Computed values

The bound vacancy–oxygen pair in Zr (P6_3/mmc) (vacancies in equilibrium, under 1 bar each of H2O and H2, if no compound forms) was studied in r2SCAN+rVV10 on rescaled r2SCAN geometries (remark: not checked against measurements; a site further from the vacancy may bind it more; beyond the dilute limit, so only a formal value), where its log10 of the oxygen solubility (atoms per host atom) at 100 °C equals 18.4, its log10 of the oxygen solubility (atoms per host atom) at 400 °C equals 9.7 and its log10 of the oxygen solubility (atoms per host atom) at 800 °C equals 5.8.
Interstitial O in Co (P63/mmc) (ferromagnetic, under 1 bar of O2, if no compound forms) was studied in r2SCAN on rescaled RPBE geometries (remark: the same calculation in RPBE missed its lab check on heats of solution; this functional tends to overestimate metals' moments; beyond the dilute limit, so only a formal value), where its log10 of the oxygen solubility (atoms per host atom) at 100 °C equals -0.3.